Calculated properties

1. rhombohedral Ca2HfN4Sn [R-3m, No. 166]: HSE06 with spin-orbit coupling where it matters, at 300 K HSE06 electron DOS mass 1.27 m_0
2. rhombohedral CrFeO3 [R-3, No. 148]: r2SCAN+U net spin moment 0.40 μ_B/atom
3. tetragonal BiNd2 [I4/mmm, No. 139], (114) slab: r2SCAN+rVV10 surface energy per unit area 1.03 J/m²
4. monoclinic AgGaTe4Tl4 [C2, No. 5]: HSE06 theoretical minimum vertical gap between the valence and conduction bands 1.58 eV, theoretical E_gap with SO coupling 0.89 eV
5. tetragonal CuMg3Pd5 [I4mm, No. 107]: r²SCAN ΔEf -0.54 eV per atom
6. monoclinic FeKO4Pt [P2_1/m, No. 11], (001) slab: r2SCAN+U ionization potential 1.79 eV
7. rhombohedral KS2Tm [R-3m, No. 166]: r2SCAN+rVV10 maximum acousto-optic figure of merit M2 for longitudinal waves 5.68 10⁻¹⁵ s³/kg, maximum Brillouin figure of merit n⁷p²/(ρv) 235 10⁻⁹ m² s/kg, dn_avg/dP 10.91 10⁻³ per GPa, max. stress optical coefficient (SOC) 7.37 per TPa
8. hexagonal CoFe3Pa2 [P6_3/mmc, No. 194]: r2SCAN, from the optical spectrum free-carrier plasma energy 2.93 eV
9. W2AlSi3 [P4mm]: r²SCAN modulus of rigidity (G) 158 GPa, modulus of elasticity 381 GPa
10. tetragonal AlOs4Si3 [P4/mmm, No. 123]: PBEsol modulus of rigidity (G) 123 GPa, modulus of elasticity 324 GPa
11. trigonal MgSc3Tc16Zr4 [P3m1, No. 156]: r²SCAN volume per atom 16.8 Å3/atom
12. tetragonal HfMgN2 [I4_1/amd, No. 141]: MPB, on r2SCAN with the gap of HSE06 (remark: the shortest wavelength that was tried) shortest wavelength with anomalous dispersion in a waveguide 768 nm